Simulation summary

formula, space group, case, functional, result
RbNb3O2N4, Cmcm, -, r2SCAN+rVV10, total magnetic moment per atom 0.00 Bohr magnetons per atom
cubic Rb₂AuRhBr₆, Fm3̄m, -, HSEsol, heat of formation -0.99 eV atom⁻¹
tetragonal NaCd₂AlS₄, I4̄, -, HSEsol, heat of formation -1.02 eV atom⁻¹
hexagonal YIrSi, P6₃/mmc, -, PBE, heat of formation -0.97 eV atom⁻¹
Ba3SnI2, C2/m, -, HSE06, calculated energy band gap 0.40 eV
triclinic HgNO₃, P1̄, -, r2SCAN+rVV10, crystal density 5.71 g cm⁻³; cohesive energy E_c 3.15 eV atom⁻¹
cubic FeCoIr₂, Fm3̄m, -, r2SCAN, maximum atomic magnetic moment μ_max 3.28 Bohr magnetons; magnetic polarization J 1.65 T; abs((N_↑ − N_↓)/(N_↑ + N_↓)) at E_F 48 %; E(lowest non-FM order) − E(FM) 14 meV per magnetic atom
tetragonal Mn₂Fe₂Al, I4/mmm, -, r2SCAN, calculated energy band gap 0.00 eV
trigonal NaNiMoF₆, P321, -, r2SCAN+U, heat of formation -2.69 eV atom⁻¹
orthorhombic SrNi₅Ge₃, Cmcm, no spin, r2SCAN, crystal density 7.39 g cm⁻³; cohesive energy E_c 4.51 eV atom⁻¹; electronic density of states at the Fermi level N(E_F) 0.476 per eV per atom
NaBaYF6, P-6, -, r2SCAN, crystal density 4.74 g cm⁻³; ΔE vs. competing phases 53 meV atom⁻¹; cohesive energy E_c 5.41 eV atom⁻¹
Cs3Br, Pm-3m, no spin, r2SCAN+rVV10, heat of formation -0.90 eV atom⁻¹